First-principles data

## trigonal C₄Hf₂MoSi in #156
vdW-DF3-opt2 results
electronic density of states near the Fermi level (within about 0.2 eV): 0.361 states/eV per atom

## Ag2Tl in Cmcm
HSE06 results
wavenumber of the lowest-lying optical phonon at the Brillouin zone centre (negative if imaginary): 49.26 cm⁻¹

## Ag2AuSn in P4/mmm, on the lattice of Cu2AuSn
SCAN results
electronic density of states near the Fermi level (within about 0.2 eV): 0.250 states/eV per atom
average Fermi velocity: 12.28 10⁵ m/s

## cubic Si in #221, biaxially strained by +2.25% in the (001) plane, cell otherwise fixed
r2SCAN results
electronic density of states near the Fermi level (within about 0.2 eV): 0.414 states/eV per atom
average Fermi velocity: 13.43 10⁵ m/s

## tetragonal AgHfZr in #107
r2SCAN results
cell volume per atom: 20.8 A^3/atom

## Ni12AlP3 in P4/mmm
LDA results
electronic density of states near the Fermi level (within about 0.4 eV): 0.739 states/eV per atom

## rhombohedral Ge₃Hf₂Nb₂ in #166
PBEsol results
cell volume per atom: 19.0 A^3/atom

## Hf3Nb3Ru4Ir2 in P4/mmm
PBEsol results
cell volume per atom: 16.2 A^3/atom

## NaGaO2 in R-3m, on the lattice of AgGaO2
DD-r2SCANH results
calculated Eg (direct): 3.899 eV

## orthorhombic Cu₂GaNi₃ in #65
PBEsol results
calculated bandgap: 0.00 eV

## monoclinic C₁₀H₈N₂ in #14
HSE06+D3(BJ) results
calculated bandgap: 4.08 eV

## WMoS4, sheet
HSEsol results
calculated Eg (direct): 2.182 eV